Calculated properties

We ran GGA-PBEsol on YSc3AlN5 (Cm) and found that its atomic volume is 11.2 Å³/atom.
We ran r²SCAN on a neutral Si vacancy in SnSiO4 (C2221) (24-atom cell) (remark: doubtful) and found that its highest spin magnetic moment among all atomic sites is 1.081 Bohr magnetons.